DFT results

PET-OMat-S (machine-learned potential) predicts that Ag_Fe (site 3 of 4) in Fe9CoPt2 (P4/mmm) (1 of 18 replaced) has a substitution energy of 0.90 eV. rev-vdW-DF2 gives ordered Y2OI0.5Br1.5 (Cm) a formation energy of -2.42 eV per atom. HSE gives Li_Ge (3-fold site) in a sheet of ordered GeSe0.5Te0.5 (25% Li-doped) a calculated max. energy gap near E_F of 0.556 eV and a calculated energy gap between occupied and unoccupied states of 0.000 eV. r²SCAN gives neutral V_O (site 3 of 6) in MgZnSn3O8 (Cm) (26-atom supercell, elemental reference states) a defect formation energy of 4.10 eV. HSE gives neutral H_i in tetragonal GeS2 (I-42d) (supercell of 30 atoms, under germanium-rich conditions) (remark: doubtful: it includes the strain energy of another functional's geometry) a defect formation energy of 1.61 eV. TASK predicts that a neutral At vacancy in LaSAt (R-3m) (24-atom cell) has a total magnetic moment per cell of 0.999 μB and a maximum local spin moment of 0.097 μB. HSE predicts that a film, in (001) orientation, of Ca4LaSe5 (approx. thickness: 15 Å, orientation: {100} (parent cubic basis)) has a work function φ of 2.50 eV. r²SCAN gives ordered W1.5Mo0.5CuAl5 (P4/mmm) a density of states within about 0.4 eV of the Fermi energy of 0.127 states/eV per atom. GGA-PBEsol predicts that Pb substituting for Ge in Be2SnGeP4 (I-4) (1 in 4) has a substitution energy of 1.09 eV. PET-MAD-S 1.6 (machine-learned potential) predicts that the (100) surface of LaRu2GeSi (I4mm) (8.5 Å film) has a surface energy of 1.93 J/m². TASK predicts that Cl_O (site 2 of 2) in YScCu2O4 (P-3m1) (1 of 16 replaced) has a total magnetic moment per cell of 0.997 μB and a maximum local spin moment of 0.155 μB. r2SCAN+D3(BJ)+SOC predicts that Ba4Mg2RhCu (P-6m2) has a density of states within about 0.4 eV of the Fermi energy of 0.832 states/eV per atom.